substitutional W on the Mo site next to Te vacancy in freestanding 2H-MoTe2 monolayer
functional: rev-vdW-DF2
remark: not checked against measurements
binding energy (positive if they attract) (between neutral defects): 0.05 eV

free-standing 2H-WS2 monolayer with one W atom replaced by vanadium and one H atom adsorbed beside it
functional: rev-vdW-DF2
remark: the same atoms are lower as another defect; not checked against measurements
binding energy (positive if they attract) (between neutral defects): 1.62 eV

Zr on W's site beside an adatom of H in free-standing monolayer 2H-WSe2
functional: HSE06
remark: the same atoms are lower as another defect; not checked against measurements
binding energy (positive if they attract) (between neutral defects): 1.60 eV

vanadium on Mo's site beside a vacancy of S in free-standing monolayer 2H-MoS2
functional: rev-vdW-DF2
remark: not checked against measurements
binding energy (positive if they attract) (between neutral defects): 0.25 eV

Sn-substituted h-BN monolayer with an adjacent V_N, Sn on the B sublattice, free-standing
functional: HSE06
remark: depends on the cell's size; not checked against measurements
binding energy (positive if they attract) (between neutral defects): 5.39 eV